[PBEsol+D3(BJ)] Cd2HgZnTeSe2S in Pm, monoclinic: ΔE_mix vs. Pmm2 Cd2HgZnSe3S and Pmm2 Cd2HgZnTe3S = 7.769 meV atom⁻¹